Q: What does r2SCAN-D4//ωB97X-D3(BJ) give for the gas-phase dissociative electron attachment e⁻ + nBuNH2 → nPr⁻ + CH2NH2 (parent molecule: butylamine) (remark: not checked against measurements)?
A: The thermodynamic threshold energy at 0 K is 3.26 eV.

Q: What does ωB97M-V//ωB97X-D3(BJ) give for the gas-phase dissociative electron attachment e⁻ + Nb(NtBu) → Nb + NtBu⁻ (remark: not checked against measurements; unsure, as CCSD(T) disagrees)?
A: The thermodynamic threshold energy at 0 K is 4.76 eV.

Task: estimate the CCSD(T)//ωB97X-D3(BJ) result for the dissociative (e,2e) reaction of gas-phase AgO leading to O⁺ and atomic Ag (remark: not checked against measurements).
Answer: thermodynamic threshold energy at 0 K 15.43 eV

Task: estimate the r2SCAN-D4//ωB97X-D3(BJ) result for the gas-phase ion-pair process e⁻ + VO(OH)3 → VO(OH)2⁺ + OH⁻ + e⁻ (remark: not checked against measurements).
Answer: thermodynamic threshold energy at 0 K 11.23 eV

Q: What does B2GP-PLYP-D3(BJ)//ωB97X-D3(BJ) give for the EI fragmentation InH(OH)2 + e⁻ → [OH]⁺ + InH(OH) + 2e⁻ (gas phase) (remark: not checked against measurements)?
A: The thermodynamic threshold energy at 0 K is 16.66 eV.

Task: estimate the PBE0-D3(BJ)//ωB97X-D3(BJ) result for the gas-phase dissociative ionization e⁻ + W(CO)2 → W(CO) + CO⁺ + 2 e⁻ (remark: not checked against measurements; a ground state's spin is unsure).
Answer: thermodynamic threshold energy at 0 K 16.29 eV

Task: estimate the CCSD(T)//ωB97X-D3(BJ) result for the InI⁺ + Br + 2e⁻ channel in electron ionization of gaseous InBrI (remark: not checked against measurements).
Answer: thermodynamic threshold energy at 0 K 10.24 eV

Task: estimate the CCSD(T)//ωB97X-D3(BJ) result for the gas-phase dissociative ionization e⁻ + VCp → V + Cp⁺ + 2 e⁻ (remark: not checked against measurements; a ground state's spin is unsure).
Answer: thermodynamic threshold energy at 0 K 12.12 eV

Task: estimate the B2GP-PLYP-D3(BJ)//ωB97X-D3(BJ) result for the ionizing collision of an electron with a free AsHI molecule producing AsI + H⁺ + 2e (remark: not checked against measurements).
Answer: thermodynamic threshold energy at 0 K 16.23 eV

Q: What does r2SCAN-D4//ωB97X-D3(BJ) give for the gas-phase dissociative ionization e⁻ + RuOF4 → RuF4 + O⁺ + 2 e⁻ (remark: not checked against measurements)?
A: The thermodynamic threshold energy at 0 K is 17.48 eV.

Q: What does ωB97M-V//ωB97X-D3(BJ) give for the SiN⁺ + H + 2e⁻ channel in electron ionization of gaseous HNSi (parent molecule: iminosilylene) (remark: not checked against measurements)?
A: The thermodynamic threshold energy at 0 K is 15.22 eV.

Task: estimate the r2SCAN-D4//ωB97X-D3(BJ) result for the gas-phase ion-pair formation e⁻ + RhCp(CO)(SMe2) → Rh(CO)(SMe2)⁺ + Cp⁻ + e⁻ (remark: not checked against measurements; a ground state's spin is unsure).
Answer: thermodynamic threshold energy at 0 K 8.40 eV

Q: What does CCSD(T)//ωB97X-D3(BJ) give for the gas-phase dissociative electron attachment e⁻ + SeH(SiMe3) → SeH⁻ + SiMe3 (remark: not checked against measurements)?
A: The thermodynamic threshold energy at 0 K is 1.39 eV.

Q: What does CCSD(T)//ωB97X-D3(BJ) give for the gas-phase DEA channel Mo(CO)2(NO) + e⁻ → Mo(CO)2 + NO⁻ (remark: not checked against measurements; some of this molecule's thresholds have a large triples correction; spin-contaminated; a ground state's spin is unsure)?
A: The thermodynamic threshold energy at 0 K is 2.84 eV.

Q: What does PBE0-D3(BJ)//ωB97X-D3(BJ) give for the gas-phase dissociative electron attachment e⁻ + TiF4(NMe3) → TiF3(NMe3) + F⁻ (remark: not checked against measurements)?
A: The thermodynamic threshold energy at 0 K is 2.05 eV.

Task: estimate the ωB97M-V//ωB97X-D3(BJ) result for the gas-phase dissociative electron attachment e⁻ + CHBr2 → CHBr + Br⁻ (remark: not checked against measurements; a ground state's spin is unsure).
Answer: thermodynamic threshold energy at 0 K -0.33 eV

Q: What does PBE0-D3(BJ)//ωB97X-D3(BJ) give for the gas-phase dissociative electron attachment e⁻ + TeH(SMe) → TeH⁻ + SMe (remark: not checked against measurements)?
A: The thermodynamic threshold energy at 0 K is 0.10 eV.

Task: estimate the CCSD(T)//ωB97X-D3(BJ) result for the gas-phase dissociative ionization e⁻ + MgMe → Mg + CH3⁺ + 2 e⁻ (remark: not checked against measurements).
Answer: thermodynamic threshold energy at 0 K 10.82 eV

Task: estimate the PBE0-D3(BJ)//ωB97X-D3(BJ) result for the gas-phase dissociative electron attachment e⁻ + SnMe3(OMe) → SnMe2(OMe)⁻ + CH3 (remark: not checked against measurements).
Answer: thermodynamic threshold energy at 0 K 0.99 eV

Task: estimate the r2SCAN-D4//ωB97X-D3(BJ) result for the gas-phase ion-pair formation e⁻ + GaMe2Ph → GaMe2⁺ + Ph⁻ + e⁻ (remark: not checked against measurements).
Answer: thermodynamic threshold energy at 0 K 8.61 eV

Q: What does B2GP-PLYP-D3(BJ)//ωB97X-D3(BJ) give for the gas-phase dissociative electron attachment e⁻ + BCl2(NMe3) → BCl(NMe3) + Cl⁻ (remark: not checked against measurements)?
A: The thermodynamic threshold energy at 0 K is 0.91 eV.

Q: What does ωB97M-V//ωB97X-D3(BJ) give for the FeI(CO)2⁺ + I + 2e⁻ channel in electron ionization of gaseous FeI2(CO)2 (remark: not checked against measurements; a ground state's spin is unsure)?
A: The thermodynamic threshold energy at 0 K is 9.77 eV.

Q: What does ωB97M-V//ωB97X-D3(BJ) give for the gas-phase dissociative electron attachment e⁻ + Si(vinyl) → Si⁻ + C2H3 (remark: not checked against measurements)?
A: The thermodynamic threshold energy at 0 K is 2.24 eV.

Q: What does PBE0-D3(BJ)//ωB97X-D3(BJ) give for the gas-phase dissociative ionization e⁻ + AlH2(NMe3) → AlH2 + NMe3⁺ + 2 e⁻ (remark: not checked against measurements)?
A: The thermodynamic threshold energy at 0 K is 8.76 eV.